Simulation summary

We ran r2SCAN+rVV10//rev-vdW-DF2 on the reaction HBr* → Br* + H* on Mo(110) (remark: the same calculation in rev-vdW-DF2 missed its lab check; the saddle is mainly another motion than the bond's breaking) and found that its activation barrier relative to the adsorbed reactant is 0.08 eV and its Ea,app (from the gas-phase reactant) is -0.50 eV.
We ran ωB97M-V//ωB97X-D3(BJ) on the gas-phase dissociative electron attachment e⁻ + AuI2 → AuI⁻ + I (remark: not checked against measurements) and found that its 0 K thermochemical threshold energy is -0.38 eV.
We ran rev-vdW-DF2 on the dissociation of adsorbed SiF2CH3 into adsorbed SiFCH3 and F on Ir(111) (remark: not checked against measurements) and found that its ΔE of reaction with adsorbates at infinite separation is 1.05 eV.
We ran r2SCAN+rVV10 on GaN (wurtzite), Gd content 16.7% of cation sites ((0001) epitaxial film, biaxial strain of -2%, alloy modelled by one Ga40Gd8N48 SQS, spatially uniform P reversal passing through hexagonal BN-like layers) (remark: this method missed its lab check; real films switch at far lower fields) and found that its intrinsic coercive field from the maximum slope of the switching path, forward is 46.8 MV/cm and its Ec (intrinsic, max. path slope, backward) is 44.2 MV/cm.
We ran DFT-HSE06 on substitutional boron adjacent to interstitial hydrogen in C (carbon) [No. 227] (lowest-energy configuration for each charge state) (remark: the pair may not be bound) and found that its trap level Et − Ev (−/2−) is 5.07 eV, its linear pressure coefficient of ε(-1/-2) − E_VBM is 4 meV/GPa and its pressure coefficient of the (-1/-2) transition level relative to the conduction band, as depth below the CBM is 1 meV/GPa.
When a phosphorus-for-gallium substitution in α-gallium mononitride (charge state +2, free-carrier scattering neglected, defect concentration 1 × 10²⁰ cm⁻³) is calculated with PBEsol (partly with r2SCAN force constants) + T-matrix and Boltzmann transport (remark: the same calculation in r2SCAN missed its lab check on dopants that give free carriers), the average defect scattering rate of 1 THz phonons from mass contrast alone is 0.015 ns⁻¹, the average defect scattering rate of 1.5 THz phonons from mass contrast alone is 0.073 ns⁻¹, the average defect scattering rate of 2 THz phonons from mass contrast alone is 0.23 ns⁻¹, the average defect scattering rate of 3 THz phonons from mass contrast alone is 1.2 ns⁻¹, the average defect scattering rate of 4 THz phonons from mass contrast alone is 4.7 ns⁻¹ and the average defect scattering rate of 6 THz phonons from mass contrast alone is 34 ns⁻¹.
When the conversion of adsorbed TiCl4 and adsorbed SiCl3 into adsorbed TiCl3 and adsorbed SiCl4 on Si-terminated C54-TiSi2(111) is calculated with optB88-vdW//rev-vdW-DF2 (remark: this method puts whole depositions too far uphill), the ΔE of reaction with adsorbates at infinite separation is 0.55 eV.
We ran DFT-r2SCAN on one F atom replacing one O atom in amorphous In-Zn oxide (In:Zn atomic ratio 5:1) (at an O site originally bonded to Zn at 2.04 Å, In at 2.27 Å, In at 2.32 Å, In at 2.43 Å, In at 2.53 Å, Fermi level at the conduction band minimum, against ½F2 and ½O2) (remark: a learned potential made the glass; not checked against measurements; one site in one model; in a larger cell the conduction band may take its electrons) and found that its defect formation energy E^f[X^q] for q = -1 is 0.76 eV.
When the oxygen self-interstitial adjacent to the oxygen self-interstitial in monoclinic zirconium(IV) oxide (+1 charge state, S = 1/2, symmetry close to C1) is calculated with r2SCAN on HSE06 geometries, the total net spin on oxygen atoms is 1.02 electrons and the total net spin on zirconium atoms is -0.02 electrons.
We ran optB88-vdW//r2SCAN+rVV10 on HfCl4 adsorbed on a full inhibitor layer of iodoethane (bound by EtI → C2H5* + I*; 2.7 per nm²) on bare copper(111) (1.48 nm² supercell) (remark: not checked against measurements; the inhibitors move aside, over an unknown barrier) and found that its molecular ΔE_ads (negative for binding) is -0.51 eV.
When NiSi2 (nickel disilicide) [No. 225] is calculated with PBEsol on rescaled r2SCAN geometries (remark: not checked against measurements), the ballistic conductance per cross-sectional area of the bulk crystal for [011] transport at 300 K is 0.584 ×10¹⁵ S/m².
We ran r2SCAN+rVV10 on the band of the antisymmetric deformation of CH3 bonded to N (the lower in wavenumber of 2 such; one mode per cell) at the reacting site after the step Hf(NEtMe)4 → Hf(NEtMe)3* + NEtMe* on bare beta-Si3N4 (0001) (cell area 1.5 nm²) (remark: such values missed their lab check in r2SCAN+rVV10; the product may have lower forms) and found that its ω_harm is 1408 cm^-1 and its ν̃_harm with H replaced by ²H is 1013 cm^-1.
We ran ωB97M-V//r2SCAN+rVV10 on the reaction [CH3O3S]* + MoO2Cl2 → Cl* + [CH3O3S]MoO2Cl at a full inhibitor layer of methanesulfonic acid (bound by MeSO3H + OH* → CH3SO3* + H2O; 3.4 per nm²) on a-SiO2 with a surface OH coverage of 4.1 per nm² (1.45 nm² supercell) (remark: not checked against measurements; one patch of a glass that a learned potential made; the slab has a lower form) and found that its reaction energy to the adsorbed products, relative to the separated reactants is -0.17 eV and its net reaction energy with reactants and products at infinite separation is 0.67 eV.
When the (111) coherent twin boundary in GaSb (gallium(III) antimonide) [No. 216] (rotational twin, 3% compressive strain normal to the plane, including the work against the corresponding constant stress, periodic images 34 Å apart) is calculated with HSE06 on r2SCAN geometries (remark: not checked against measurements), the calculated band gap of the unfaulted crystal is 0.619 eV.
We ran ωB97M-V/SMD//B3LYP-D4 on the second transition state in the aqueous cleavage of the Sn-O bond of Sn(OH)3-OSn(OH)2CH3 (a cluster model of a tin-oxo resist) by F⁻ (3 further explicit waters, etchant at 1 mol/L, a path on which the metal first binds the new group; at this point: Sn-O breaks) and found that its Sn(central)–O(leaving) Wiberg index is 0.06, its charge of the central Sn in Knizia's intrinsic atomic orbital scheme is 1.97 e and its IAO-derived partial atomic charge on the O being displaced is -0.92 e.
When the loss of one H⁺ and 2 H2O from [Bi(H2PO4)(H2O)7]²⁺ to give [Bi(H2PO4)(OH)(H2O)4]⁺ in aqueous solution (ligand, in any protonation state: phosphate) is calculated with ωB97M-V/SMD//B3LYP-D4 with no outer waters and a literature proton hydration energy (remark: this method missed its lab check; the method's mean absolute error on like measurements is 4.1 log units), the pK_a at 25 °C is -4.4 and the standard molar Gibbs energy of reaction at 25 °C is -24.9 kJ/mol.
When the reaction Me-amd* → CH3NC(CH3)NCH2* + H* on Ni/Si-terminated NiSi(111) (Me-amd: N,N'-dimethylacetamidinate) is calculated with r2SCAN+rVV10//rev-vdW-DF2 (remark: not checked against measurements), the ΔE of reaction with adsorbates at infinite separation is -0.18 eV.
When one Ar atom in borophosphosilicate glass with three B and two P to 14 Si (modelled as Si28B6P4O75) (at one cell's lowest site, centred 3.1 Å from the nearest atom of the undisturbed glass, closest contact Ar to O 3.19 Å, at rest) is calculated with r2SCAN+rVV10 (remark: the glass is a bond-switching model), the highest harmonic frequency of the guest (host atoms fixed) is 100 cm^-1, the harmonic wavenumber ν̃ of the 2nd highest guest mode in a rigid glass matrix is 60 cm^-1 and the 3rd highest harmonic vibrational wavenumber of the guest in the rigid glass is 50 cm^-1.
When Lu3Ir [Pnma] (r2SCAN structure, axes c < a < b) is calculated with DFT-PBEsol, the mean Fermi velocity vF is 2.65 ×10⁵ m/s.
When aluminum–silicon co-doped tetragonal HfO2 (P42/nmc), on 6.25% and 3.12% of cation sites respectively, with 1.56% of O sites vacant as compensation (fully relaxed, single Hf29Al2SiO63 SQS) is calculated with r2SCAN+rVV10 (remark: not checked against measurements; the tetragonal cell is distorted, and is tetragonal only on average), the Hill bulk modulus, BH is 206 GPa and the Hill average of the shear modulus, μH is 68 GPa.
We ran CCSD(T)//ωB97X-D3(BJ) on gaseous GeOCl (name: chlorooxogermanium) (remark: not checked against measurements) and found that its first vertical ionization energy is 10.48 eV, its adiabatic ionisation potential (AIP) is 9.35 eV, its EA (vertical) is 3.17 eV, its EA_ad is 3.57 eV and its VDE (anion) is 3.95 eV.
When the gas-phase dissociation HfCl3(NC4H8) → HfCl3 + NC4H8 (ligand: pyrrolidino) is calculated with B2GP-PLYP-D3(BJ)//ωB97X-D3(BJ) (remark: not checked against measurements), the BDE at 0 K is 4.34 eV.
We ran DFT-r2SCAN on the (111) face of TaC (tantalum(IV) carbide) [No. 225] (one face of a slab cut with steps, 15.5 Å thick, lateral cell 6.31 by 6.31 Å, included angle 60°, uppermost Ta on that face) and found that its q_Bader is 1.58 e and its shortest Ta-C interatomic distance is 1.977 angstrom.
When the substitution of C6H4N3⁻ for H2O in aqueous [Ga(H2O)6]³⁺ to form [Ga(C6H5N3)(OH)(H2O)4]²⁺ (ligand, in any protonation state: benzotriazole) is calculated with r2SCAN-D4/SMD//B3LYP-D4 with 12 explicit outer waters (remark: the same calculation in ωB97M-V/SMD missed its lab check; the method's mean absolute error on like measurements is 1.9 log units), the log K for binding at 25 °C is 5.0.